## gaseous VHEt3, name: triethylhydridovanadium
ωB97X-D3(BJ) results
center–ligand internuclear distance R(V–H): 1.666 angstrom
shortest V–C bond length (central atom to ligand): 1.984 angstrom
maximum centre-to-ligand V–C distance: 2.006 angstrom
narrowest C–V–C angle: 98 degrees
largest ∠C–V–C: 112 degrees
smallest C–V–H bond angle: 110 degrees